{"compound": "MgSeO4", "space_group": "Cmcm", "system": "self-trapped hole", "method": "r2SCAN", "trapping energy [eV]": 0.73, "Et − Ev [eV]": 2.09, "lattice deformation energy [eV]": 1.36}
{"compound": "monoclinic LaBO3", "system": "oxygen vacancy defect (VO), site 2e at 0.83 0.25 0.88", "method": "DD-RSH-CAM", "(2+/0) transition level above the valence band [eV]": 4.99, "(2+/0) transition level below the conduction band [eV]": 3.13, "acceptor ionization energy (0/−) [eV]": 6.67, "(0/−) acceptor level below the conduction band [eV]": 1.44, "(−/2−) double acceptor level above the valence band [eV]": 6.97, "(−/2−) double acceptor level below the conduction band [eV]": 1.15}
{"compound": "ZnAlON", "space_group": "Pca21", "system": "(010) surface, ending in ZnO over AlN", "method": "r2SCAN", "γ_surf [J/m^2]": 1.13}
{"compound": "Ba3ScBi3", "space_group": "P21/c", "system": "(001) surface, ending in Ba over Bi, from the bulk band edges", "method": "HSE06", "ionisation energy [eV]": 3.17}
{"compound": "CdAg2GeTeSe3", "space_group": "Cm", "system": "strontium on the silver site (SrAg), in the growth that favours it most", "method": "r2SCAN+rVV10 with HSE06 band edges", "defect formation energy at mid-gap [eV]": 1.38}
{"compound": "PdRhNb6", "space_group": "Pm-3", "system": "(1 0 0) slab, top layer Nb, then Nb2Rh", "method": "r2SCAN", "electron work function [eV]": 3.86}
{"compound": "ordered Mg0.25Zn0.75F2", "space_group": "Cm", "system": "(1 0 0) slab, top layer F, then Zn and 2 F, from the bulk band edges", "method": "HSE06", "ionisation energy [eV]": 9.60}
{"compound": "ordered Zr0.5Ti0.5O2", "space_group": "P2/c", "system": "(1 1 -1) slab, top layer 2 O, then O", "method": "r2SCAN", "filled surface-state level above Ev [eV]": 0.21, "isotropic surface stress f (tensile positive) [N/m]": 3.3}
{"compound": "Y5La11O24", "space_group": "C2", "system": "(0 0 1) slab, top layer LaO2, then La2O and, on the other side, top layer LaO2, then Y2O2, LaO2 and LaO2", "method": "r2SCAN", "averaged surface energy E_surf [J/m^2]": 0.97, "depth of empty surface states below the conduction band minimum [eV]": 0.29, "tensile surface stress averaged over both faces and all in-plane directions [N/m]": 0.3}
{"compound": "scheelite-type CaSeO4", "system": "calcium self-interstitial (Ca_i), in equilibrium with the phases into which the crystal would decompose", "method": "r2SCAN with HSE06 band edges", "remark": "further charges may be stable", "defect formation energy at mid-gap [eV]": 4.95}
{"compound": "Be2MgS3", "space_group": "Cc", "system": "hydrogen in an interstitial position (H_i)", "method": "DD-RSH-CAM", "(+/−) transition level above the valence band [eV]": 2.81, "(+/−) transition level below the conduction band [eV]": 2.06}
{"compound": "C14 Laves phase Re2Sc", "system": "(10-11) slab, top layer ScRe, then Sc", "method": "r2SCAN", "electron work function [eV]": 3.39}
{"compound": "ordered Hf0.75Zr0.25O2", "space_group": "P1", "system": "oxygen self-interstitial (O_i)", "method": "r2SCAN with HSE06 band edges", "number of unpaired electrons in the +2 charge state": 0.00, "number of unpaired electrons in the +1 charge state": 1, "number of unpaired electrons in the 0 charge state": 0.00, "number of unpaired electrons in the -2 charge state": 0.00}
{"compound": "Mo4AlS8", "space_group": "F-43m", "system": "(1 1 1) slab, top layer Mo, then 3 S, from the bulk band edges", "method": "r2SCAN", "CBM depth below vacuum [eV]": 3.27}
{"compound": "2H-AlN", "system": "carbon–carbon defect pair (CN–CN)", "method": "HSE06", "(2+/0) transition level above the valence band [eV]": 1.45, "(2+/0) transition level below the conduction band [eV]": 4.15, "acceptor ionization energy (0/−) [eV]": 1.79, "(0/−) acceptor level below the conduction band [eV]": 3.81, "(−/2−) double acceptor level above the valence band [eV]": 2.75, "(−/2−) double acceptor level below the conduction band [eV]": 2.85}
{"compound": "ZrCa2O4", "space_group": "Pbam", "system": "cobalt on the zirconium site (CoZr), in the growth that favours it most", "method": "r2SCAN with HSE06 band edges", "remark": "further charges may be stable", "defect formation energy at mid-gap [eV]": 0.66}
{"compound": "BaGe2O5", "space_group": "Cmce", "system": "La on Ba's site", "method": "r2SCAN with HSE06 band edges", "(+/0) donor level above the valence band [eV]": 3.88, "donor ionization energy (+/0) [eV]": 0.02}
{"compound": "quadruple perovskite Ru4Cu3PrO12", "system": "(1 1 0) slab, top layer a half layer of O, then O", "method": "r2SCAN", "electron work function [eV]": 4.78}
{"compound": "MoMg3N4", "space_group": "Pmn2_1", "system": "iron on the magnesium site (FeMg), site 4b at 0.25 0.33 0.5", "method": "r2SCAN with HSE06 band edges", "(2+/+) double donor level above the valence band [eV]": 0.34, "(2+/+) double donor level below the conduction band [eV]": 3.91, "(+/0) donor level above the valence band [eV]": 2.49, "donor ionization energy (+/0) [eV]": 1.77, "acceptor ionization energy (0/−) [eV]": 3.75, "(0/−) acceptor level below the conduction band [eV]": 0.51}
{"compound": "C16H12CoN6S2", "space_group": "C2/c", "system": "(201) surface, ending in H over S (out of C2HNS), H (out of C2HNS), C (out of CH), C2H, H (out of CHN), half a plane of H2N2, CN (out of CHN), C, H (out of CH), C, H, C2NS (out of C2HNS), Co, C2HN (out of C2HNS) and C, from the bulk band edges", "method": "HSE06", "ionisation energy [eV]": 5.91}
{"compound": "In3Ca9O2", "space_group": "C2/m", "system": "neutral indium vacancy defect (VIn), site 4i at 0.16 0 0.66, In-rich", "method": "r2SCAN", "formation energy without structural relaxation [eV]": 2.48, "change in total magnetic moment [Bohr magnetons]": -0.1}
{"compound": "Au2Ti", "space_group": "I4/mmm", "system": "(1 1 0) slab, top layer Au2Ti, then Au2Ti", "method": "r2SCAN", "isotropic surface stress f (tensile positive) [N/m]": 2.4}
{"compound": "diamond cubic Si", "space_group": "Fd-3m", "system": "germanium–zinc defect pair (GeSi–ZnSi)", "method": "r2SCAN", "acceptor ionization energy (0/−) [eV]": 0.19, "(−/2−) double acceptor level above the valence band [eV]": 0.48}
{"compound": "Ta7AlN8", "space_group": "Fm-3m", "system": "(3 3 1) slab, top layer 2 N, then 4 Ta", "method": "r2SCAN", "electron work function [eV]": 4.09}